{"formula": "KLaHfZrO6", "sg": "Cm", "xc": "DFT-HSE06", "remark": "doubtful: it includes the strain energy of another functional's geometry", "energy relative to the composition-weighted average of KLaZr2O6 and KLaHf2O6 in their C2/m forms [meV atom⁻¹]": 0.201}